{"formula": "(101)-oriented alpha-cristobalite SiO2 with 4.9 Q3 Si-OH surface sites per nm²", "case": "gain peak (mostly the O-H stretch of hydrogen-bonded OH bonded to Si) in the infrared difference spectrum (after less before, reacting groups only, field normal to the surface, 20 cm-1 line width) of the step O-H* + Hf(MeCp)2Me(OMe) → O-Hf(MeCp)Me(OMe)* + MeCpH, 1.6 nm² supercell", "xc": "r2SCAN+rVV10", "remark": "not checked against measurements; the product may have lower forms", "height-matched single-line IR intensity gained per simulation cell [km/mol]": 310}
{"formula": "H-terminated Si(100)-(2×1) (one H per dimer atom)", "case": "gain peak (mostly the antisymmetric C-H stretch of CH3 bonded to N; the higher in wavenumber of 2 such) in the infrared difference spectrum (after less before, reacting groups only, field normal to the surface, 20 cm-1 line width) of the step Si-H* + HfCp(NMe2)3 → Si-Hf(C5H5)(NMe2)2* + HNMe2, 1.2 nm² supercell", "xc": "r2SCAN+rVV10", "remark": "not checked against measurements; the product may have lower forms", "height-matched single-line IR intensity gained per simulation cell [km/mol]": 3.2}